First-principles data

crystal & system & functional & remark & result \\
\hline
amorphous Si$_3$N$_4$, surface groups: 4.3 NH$_2$/nm² + 4.3 NH/nm² & reaction N-H* + HfI4 → N-HfI3* + HI at a full inhibitor layer of acetylacetone (enol) (bound by Hacac + NH2* → C5H7O2* + NH3; 3.4 per nm²), less one molecule per cell,, lateral cell area 1.16 nm², under 10 Pa of gas & transition-state theory on optB88-vdW//r²SCAN+rVV10 & not checked against measurements; from a constrained structure, not a true saddle; its edge-sharing tetrahedra may be unusually reactive; one patch of a glass that a learned potential made; the slab has a lower form; with estimated vibrations & log10 of the rate constant from the adsorbed state in s⁻¹ at 250 °C -18.6 \\
amorphous Al$_2$O$_3$ surface with an OH density of 7.2 nm⁻² & reaction [C6H6N]* + Ru(tmm)(CO)3 → [C6H6N]Ru(tmm)(CO)2* + CO (Ru(tmm)(CO)3 = tricarbonyl(trimethylenemethane)ruthenium) at a full inhibitor layer of aniline (bound by aniline + OH* → C6H6N* + H2O; 4.5 per nm²), lateral cell area 1.11 nm², under 10 Pa of gas & transition-state theory on HSE06-D3(BJ)//r²SCAN+rVV10 & not checked against measurements; from a constrained structure, not a true saddle; one patch of a glass that a learned potential made; the slab has a lower form; with estimated vibrations & log10 of the rate constant from the adsorbed state in s⁻¹ at 250 °C -59.0 \\
dried non-crystalline SiO$_2$ featuring exposed, strained Si sites and free OH groups at an areal density of 1.4 nm⁻² & reaction O-H* + GeH4 → O-GeH3* + H2, lateral cell area 1.45 nm², under 10 Pa of gas & transition-state theory on rev-vdW-DF2//r²SCAN+rVV10 & this method missed its lab check on sticking probabilities; one patch of a glass that a learned potential made; the slab has a lower form; with estimated vibrations & log10 of the rate constant from the adsorbed state in s⁻¹ at 250 °C -5.7 \\
clean W(110) & reaction AlMe3 → AlMe2* + Me* (AlMe3 = trimethylaluminium) at a full inhibitor layer of acetic acid (bound by AcOH → C2H3O2* + ½ H2; 7.4 per nm²), lateral cell area 1.48 nm², under 10 Pa of gas & transition-state theory on optB88-vdW//r²SCAN+rVV10 & not checked against measurements; from a constrained structure, not a true saddle; with estimated vibrations & log10 of the rate constant from the adsorbed state in s⁻¹ at 250 °C -45.9 \\
bare Ru(0001) & reaction [C4H9S]* + Ru(tmm)(CO)3 → [C4H9S]Ru(tmm)(CO)2* + CO (Ru(tmm)(CO)3 = tricarbonyl(trimethylenemethane)ruthenium) at a full inhibitor layer of butanethiol (bound by BuSH → C4H9S* + ½ H2; 5.7 per nm²), less one molecule per cell,, 1.57 nm² cell, gas at 10 Pa & transition-state theory on optB88-vdW//r²SCAN+rVV10 & not checked against measurements; from a constrained structure, not a true saddle; the true top may be higher; with estimated vibrations & log10 of the rate constant from the adsorbed state in s⁻¹ at 250 °C -6.0 \\
a-WO$_3$ with 4.1 OH/nm² (W native oxide model) & reaction [C2H3O2]* + HfCl4 → Cl* + [C2H3O2]HfCl3 at a full inhibitor layer of acetic acid (bound by AcOH + OH* → C2H3O2* + H2O; 3.4 per nm²), less one molecule per cell,, lateral cell area 1.46 nm², under 10 Pa of gas & transition-state theory on HSE06-D3(BJ)//r²SCAN+rVV10 & not checked against measurements; a structure isn't fully relaxed; from a constrained structure, not a true saddle; one patch of a glass that a learned potential made; with estimated vibrations & log10 of the rate constant from the adsorbed state in s⁻¹ at 250 °C -1.1 \\
amorphous HfO$_2$ surface with an OH density of 6.7 nm⁻² & reaction [CH3O3S]* + Hf(NMe2)4 → NMe2* + [CH3O3S]Hf(NMe2)3* (Hf(NMe2)4 = tetrakis(dimethylamido)hafnium) at a full inhibitor layer of methanesulfonic acid (bound by MeSO3H + OH* → CH3SO3* + H2O; 4.2 per nm²), lateral cell area 1.19 nm², under 10 Pa of gas & transition-state theory on HSE06-D3(BJ)//r²SCAN+rVV10 & not checked against measurements; from a constrained structure, not a true saddle; one patch of a glass that a learned potential made; the constraint may raise the top; with estimated vibrations & log10 of the rate constant from the adsorbed state in s⁻¹ at 250 °C -6.1 \\
clean Cu(111) & reaction [C2H5O]* + Hf(NEtMe)4 → NEtMe* + [C2H5O]Hf(NEtMe)3 (Hf(NEtMe)4 = tetrakis(ethylmethylamido)hafnium) at a full inhibitor layer of ethanol (bound by EtOH → C2H5O* + ½ H2; 4.7 per nm²), less one molecule per cell,, lateral cell area 1.48 nm², under 10 Pa of gas & transition-state theory on rev-vdW-DF2//r²SCAN+rVV10 & not checked against measurements; with estimated vibrations & log10 of the rate constant from the adsorbed state in s⁻¹ at 250 °C 1.1 \\
OH/H-terminated Si(100)-(2×1) (one of each per dimer, all OH on the same side of the dimer row) & reaction BuSH → SBu* + H* (by S-H scission, opening one of the surface's Si-Si bonds; BuSH = butanethiol), lateral cell area 1.18 nm², under 10 Pa of gas & transition-state theory on ωB97M-V//r²SCAN+rVV10 & r2SCAN+rVV10 missed its lab check on sticking probabilities; with estimated vibrations & log10 of the rate constant from the adsorbed state in s⁻¹ at 250 °C -5.4 \\
clean Mo(110) & reaction nPrCOOH → C4H7O2* + H* (by C-H scission; nPrCOOH = butanoic acid), lateral cell area 1.12 nm², under 10 Pa of gas & transition-state theory on rev-vdW-DF2//r²SCAN+rVV10 & this method missed its lab check on sticking probabilities; with estimated vibrations & log10 of the rate constant from the adsorbed state in s⁻¹ at 250 °C 9.2 \\
amorphous TiO$_2$ surface with an OH density of 4.1 nm⁻² & reaction O-H* + MoCl5 → O-MoCl4* + HCl at a full inhibitor layer of butylphosphonic acid (bound by BuPO3H2 + OH* → PC4H10O3* + H2O; 3.4 per nm²), less one molecule per cell,, lateral cell area 1.46 nm², under 10 Pa of gas & transition-state theory on rev-vdW-DF2//r²SCAN+rVV10 & not checked against measurements; from a constrained structure, not a true saddle; one patch of a glass that a learned potential made; the reference layer relaxed to a lower form; with estimated vibrations & log10 of the rate constant from the adsorbed state in s⁻¹ at 400 °C -1.0 \\
hydroxylated monoclinic ZrO2(-111), with 4.5 bridging OH per nm² & reaction O-H* + MoCl5 → O-MoCl4* + HCl at a full inhibitor layer of trimethoxy(propyl)silane (bound by Si(nPr)(OMe)3 + H* → SiC5H13O2* + CH4O; 2.3 per nm²), 1.33 nm² cell, gas at 10 Pa & transition-state theory on rev-vdW-DF2//r²SCAN+rVV10 & not checked against measurements; a higher saddle may lie on the way; from a constrained structure, not a true saddle; with estimated vibrations & log10 of the rate constant from the adsorbed state in s⁻¹ at 400 °C -9.5 \\